Computed values

When ILiO6Pd (P-31c) is calculated with r²SCAN, the computed VBM–CBM gap is 2.06 eV. When O7Rh2Zr2 (Fd-3m) is calculated with HSE, the computed VBM–CBM gap is 2.92 eV.